Calculated properties

Within PBEsol on HSE06 geometries, an O vacancy with added N (charge +3; spin moment 2 μB; 2.2 Å into the amorphous Al2O3 from the interface; nearest its centre are N at 0.0 Å, O at 1.2 Å and Al at 2.0 Å) in a stack of amorphous Al2O3 film on amorphous InGaZnO4 (remark: atoms' shifts narrowly missed their lab check; one small model of the interface; includes a wider rearrangement of the stack; atoms move off their sites) is found to have an initial-state O 1s binding-energy shift caused by the defect (one atom 3.4 Å from the defect's centre, the 4th highest in value of 4 sorts there) of 0.42 eV, a defect-induced initial-state O 1s binding-energy shift for one atom 3.4 Å from the defect center (3rd highest value among 4 site types at that distance) of 0.60 eV, a defect-induced ΔEB(O 1s) (initial state, one atom 3.4 Å from the defect center, 2nd highest of 4 distinct values there) of 0.91 eV and an initial-state contribution to the defect-induced O 1s binding-energy shift ΔEB of an individual atom 3.4 Å from the defect center (algebraically largest of 4 distinct shifts at that distance) of 1.57 eV.

Ta in place of one Mo atom 0.1 Å below the Mo/Si-terminated tetragonal MoSi2(110) surface was studied in rev-vdW-DF2 (remark: this method missed its lab check on pure metals), where its reaction energy ΔE for host + Ta(s) → Ta-substituted host + Mo(s) equals 0.32 eV and its energy of the impurity at this site relative to the same kind of site 4.6 Å deep (negative means more stable here) equals -0.10 eV.

Within RPBE-D3//r²SCAN+rVV10, AlMe2Cl adsorbed on α-cristobalite SiO2(101) with 2.4 OSiMe3 and 2.4 OH per nm² (not dissociated, surface concentration 0.61E14 cm-2) (remark: not checked against measurements; distant slab atoms move, so it may depend on the cell's size; one of several forms of this termination; counts from the monomer, though the vapour can be largely dimers) is found to have an adsorption energy (negative if bound) of -0.86 eV.

amorphous InGaZnO4 bearing 6.9 OH per nm², with adsorbed WCl5 (not dissociated, surface concentration 0.86E14 cm-2) was studied in ωB97M-V//r²SCAN+rVV10 (remark: not checked against measurements; one small patch, and a learned potential made the glass; the surface is metastable, as it has a lower form; a bond of the surface opens), where its adsorption energy (negative if bound) equals -3.41 eV.